compound; symmetry; theory; result
RbAgYF5; C2/c; r2SCAN shifted to the HSE06 gap; "static index of refraction (electronic only) 1.47; high-frequency dielectric constant 2.17; n at 589 nm 1.48; optical anisotropy Δn in the long-wavelength limit 0.022; birefringence at 589 nm 0.023; Abbe value 73"
Sr4As2Se; #227; r2SCAN+rVV10 shifted to the HSE06 gap; "static index of refraction (electronic only) 2.29; high-frequency dielectric constant 5.23; n at 589 nm 2.54; direct absorption onset at α = 1 μm⁻¹ 2.61 eV; calculated E_onset − E_g 1.02 eV; direct absorption onset at α = 10 μm⁻¹ 2.83 eV"
Ag2CoBr4; #121; r2SCAN+U+rVV10 shifted to the HSE06 gap; "static index of refraction (electronic only) 2.03; high-frequency dielectric constant 4.12; n at 589 nm 2.10; optical anisotropy Δn in the long-wavelength limit 0.107; birefringence at 589 nm 0.126; Abbe value 18"
MgCrP4O12; #15; r2SCAN+U shifted to the HSE06 gap; "static index of refraction (electronic only) 1.58; high-frequency dielectric constant 2.51; n at 589 nm 1.59; optical anisotropy Δn in the long-wavelength limit 0.033; birefringence at 589 nm 0.035; Abbe value 77"
Tl3WBr2Cl6; #2; r2SCAN+U+rVV10 shifted to the HSE06 gap; "static index of refraction (electronic only) 2.34; high-frequency dielectric constant 5.47; n at 589 nm 2.23; optical anisotropy Δn in the long-wavelength limit 0.176; birefringence at 589 nm 0.359; direct absorption onset at α = 1 μm⁻¹ 1.10 eV"
Ba3Fe2HfO8; #164; r2SCAN+U shifted to the HSE06 gap; "static index of refraction (electronic only) 1.97; high-frequency dielectric constant 3.88; n at 589 nm 2.02; optical anisotropy Δn in the long-wavelength limit 0.130; birefringence at 589 nm 0.144; Abbe value 27"
BiPCl; #12; r2SCAN+rVV10 shifted to the HSE06 gap; "static index of refraction (electronic only) 3.10; high-frequency dielectric constant 9.63; n at 589 nm 3.72; optical anisotropy Δn in the long-wavelength limit 0.358; birefringence at 589 nm 0.786; direct absorption onset at α = 1 μm⁻¹ 1.48 eV"
Ba3BiAs; #14; r2SCAN+rVV10 shifted to the HSE06 gap; "static index of refraction (electronic only) 3.10; high-frequency dielectric constant 9.63; n at 589 nm 3.44; optical anisotropy Δn in the long-wavelength limit 0.182; birefringence at 589 nm 0.086; direct absorption onset at α = 1 μm⁻¹ 1.28 eV"